{"formula": "Co6NbTa", "sg": "#123", "xc": "LDA", "electronic DOS in a window of about ±0.2 eV centered on the Fermi energy [states/eV per atom]": 0.994}
{"formula": "SrGeCO", "sg": "#156", "xc": "AM05", "electronic DOS in a window of about ±0.2 eV centered on the Fermi energy [states/eV per atom]": 0.956, "mean magnitude of the group velocity on the Fermi surface [10⁵ m/s]": 1.988}
{"formula": "NiZnSb", "sg": "F-43m", "case": "on the lattice of NiMnSb", "xc": "GGA-PBEsol", "electronic DOS in a window of about ±0.2 eV centered on the Fermi energy [states/eV per atom]": 0.361, "mean magnitude of the group velocity on the Fermi surface [10⁵ m/s]": 8.720, "maximum spin magnetic moment on a single atom [Bohr magnetons]": 0.000}
{"formula": "TiNbSr2O6", "sg": "#123", "xc": "GGA-PBE", "electronic DOS in a window of about ±0.2 eV centered on the Fermi energy [states/eV per atom]": 0.203}